Computed values

r2SCAN ΔSCF run on corundum (alumina), Ge_Al-Zr_Al associate, charge -2, atom: Zr with 6 O at 2.00 to 2.24 Å, part of the defect (remark: such values missed their lab check, which had only other elements) finished: initial-state component of the Zr 3d XPS chemical shift, referenced to zirconium substituting for aluminum in the +1 charge state = -2.69 eV